First-principles data

r²SCAN + T-matrix and Boltzmann transport run on corundum (aluminum oxide), carbon at the aluminum position (C_Al), 1×10²⁰ cm⁻³ of defects in the -1 charge state, neglecting phonon-carrier scattering (remark: this method missed its lab check on dopants that give free carriers; the defect's scattering is probably a little low) finished: mean phonon-defect scattering rate from the force-constant change alone (2 THz) = 0.87 ns⁻¹, mean phonon-defect scattering rate from the force-constant change alone (3 THz) = 5.0 ns⁻¹, mean phonon-defect scattering rate from the force-constant change alone (4 THz) = 23 ns⁻¹, mean phonon-defect scattering rate from the force-constant change alone (6 THz) = 230 ns⁻¹, mean phonon-defect scattering rate from the force-constant change alone (8 THz) = 170 ns⁻¹, mean phonon-defect scattering rate from the force-constant change alone (12 THz) = 190 ns⁻¹
HSE06 (partly with r²SCAN force constants) + T-matrix and Boltzmann transport run on 4H-silicon carbide, interstitial chlorine atom (Cl_i), 4H phase, 1 × 10^20 cm^-3 of defects with charge +1, ignoring phonon scattering by free carriers (remark: the same calculation in r2SCAN missed its lab check on dopants that give free carriers; the defect's scattering is probably a little low) finished: mean phonon-defect scattering rate from the force-constant change alone (2 THz) = 0.054 ns⁻¹, mean phonon-defect scattering rate from the force-constant change alone (3 THz) = 0.31 ns⁻¹, mean phonon-defect scattering rate from the force-constant change alone (4 THz) = 1.2 ns⁻¹, mean phonon-defect scattering rate from the force-constant change alone (6 THz) = 11 ns⁻¹, mean phonon-defect scattering rate from the force-constant change alone (8 THz) = 97 ns⁻¹, mean phonon-defect scattering rate from the force-constant change alone (12 THz) = 96 ns⁻¹
r²SCAN + T-matrix and Boltzmann transport run on zincblende gallium(III) arsenide (F-43m, #216), interstitial tantalum atom (Ta_i), q = +2, S = 3/2, without phonon–carrier scattering, n_def = 1×10²⁰ cm⁻³ (remark: this method missed its lab check on dopants that give free carriers; the defect's scattering is probably a little low; leaves out scattering by the defect's spin or reorientation) finished: mean phonon-defect scattering rate from the force-constant change alone (0.5 THz) = 0.017 ns⁻¹, mean phonon-defect scattering rate from the force-constant change alone (1 THz) = 0.33 ns⁻¹, mean phonon-defect scattering rate from the force-constant change alone (1.5 THz) = 3.5 ns⁻¹, mean phonon-defect scattering rate from the force-constant change alone (2 THz) = 64 ns⁻¹, mean phonon-defect scattering rate from the force-constant change alone (3 THz) = 97 ns⁻¹, mean phonon-defect scattering rate from the force-constant change alone (4 THz) = 140 ns⁻¹
r²SCAN + T-matrix and Boltzmann transport run on C (Fd-3m), Ca on C's site, neutral, 1e20 defects/cm³ (remark: this method missed its lab check; rough, as its electronic state depends on the k-points; sensitive to a small gap between the defect's levels) finished: mean phonon-defect scattering rate from the force-constant change alone (4 THz) = 1.1 ns⁻¹, mean phonon-defect scattering rate from the force-constant change alone (6 THz) = 7.3 ns⁻¹, mean phonon-defect scattering rate from the force-constant change alone (8 THz) = 47 ns⁻¹, mean phonon-defect scattering rate from the force-constant change alone (12 THz) = 190 ns⁻¹, mean phonon-defect scattering rate from the force-constant change alone (16 THz) = 190 ns⁻¹, mean phonon-defect scattering rate from the force-constant change alone (24 THz) = 140 ns⁻¹
PBEsol (partly with r²SCAN force constants) + T-matrix and Boltzmann transport run on indium gallium zinc oxide (ZnInGaO4) (R3m, #160), boron at the indium position (B_In), charge state +3, 1 unpaired e⁻, B relaxed off-site, ordered model, free-carrier scattering excluded, Nd = 1×10²⁰ cm⁻³ (remark: the same calculation in r2SCAN missed its lab check on dopants that give free carriers; the defect's scattering is probably a little low; leaves out scattering by the defect's spin or reorientation; the real, disordered material conducts heat much less well) finished: mean phonon-defect scattering rate from the force-constant change alone (0.5 THz) = 0.27 ns⁻¹, mean phonon-defect scattering rate from the force-constant change alone (1 THz) = 4.6 ns⁻¹, mean phonon-defect scattering rate from the force-constant change alone (1.5 THz) = 25 ns⁻¹, mean phonon-defect scattering rate from the force-constant change alone (2 THz) = 120 ns⁻¹, mean phonon-defect scattering rate from the force-constant change alone (3 THz) = 130 ns⁻¹, mean phonon-defect scattering rate from the force-constant change alone (4 THz) = 140 ns⁻¹
HSE06 (partly with r²SCAN force constants) + T-matrix and Boltzmann transport run on alpha-gallium(III) oxide (R-3c, #167), carbon at the oxygen position (C_O), 1 × 10²⁰ cm⁻³ defects in the -1 charge state, 1 unpaired electron each, excluding scattering by free carriers (remark: the same calculation in r2SCAN missed its lab check on dopants that give free carriers; the defect's scattering is probably a little low; leaves out scattering by the defect's spin or reorientation; the change in the bonds probably reaches beyond the atoms calculated) finished: mean phonon-defect scattering rate from the force-constant change alone (1.5 THz) = 0.56 ns⁻¹, mean phonon-defect scattering rate from the force-constant change alone (2 THz) = 2.1 ns⁻¹, mean phonon-defect scattering rate from the force-constant change alone (3 THz) = 45 ns⁻¹, mean phonon-defect scattering rate from the force-constant change alone (4 THz) = 59 ns⁻¹, mean phonon-defect scattering rate from the force-constant change alone (6 THz) = 33 ns⁻¹, mean phonon-defect scattering rate from the force-constant change alone (8 THz) = 82 ns⁻¹
HSE06 (partly with r²SCAN force constants) + T-matrix and Boltzmann transport run on rutile stannic oxide, aluminum at the tin position (Al_Sn), 1 × 10²⁰ cm⁻³ neutral defects, each with 1 unpaired spin (remark: the same calculation in r2SCAN missed its lab check; leaves out scattering by the defect's spin or reorientation) finished: mean phonon-defect scattering rate from the force-constant change alone (1.5 THz) = 3.5 ns⁻¹, mean phonon-defect scattering rate from the force-constant change alone (2 THz) = 14 ns⁻¹, mean phonon-defect scattering rate from the force-constant change alone (3 THz) = 86 ns⁻¹, mean phonon-defect scattering rate from the force-constant change alone (4 THz) = 75 ns⁻¹, mean phonon-defect scattering rate from the force-constant change alone (6 THz) = 65 ns⁻¹, mean phonon-defect scattering rate from the force-constant change alone (8 THz) = 100 ns⁻¹
r²SCAN + T-matrix and Boltzmann transport run on monoclinic hafnia (P2_1/c, #14), manganese at the hafnium position (Mn_Hf), q = -2, S = 5/2, without phonon–carrier scattering, n_def = 1×10²⁰ cm⁻³ (remark: this method missed its lab check on dopants that give free carriers; the defect's scattering is probably a little low; leaves out scattering by the defect's spin or reorientation; the host's anharmonic force constants fit less well than usual) finished: mean phonon-defect scattering rate from the force-constant change alone (1.5 THz) = 3.8 ns⁻¹, mean phonon-defect scattering rate from the force-constant change alone (2 THz) = 21 ns⁻¹, mean phonon-defect scattering rate from the force-constant change alone (3 THz) = 80 ns⁻¹, mean phonon-defect scattering rate from the force-constant change alone (4 THz) = 61 ns⁻¹, mean phonon-defect scattering rate from the force-constant change alone (6 THz) = 82 ns⁻¹, mean phonon-defect scattering rate from the force-constant change alone (8 THz) = 87 ns⁻¹